DFT results

- SrInAlTe4 (#125), for T = 300 K: r2SCAN+rVV10 third-order force as a percentage of the second-order force for classical thermal displacements 19, four-phonon share of heat-carrying phonon scattering in per cent 8, percentage of κ_lat carried by phonon coherences 4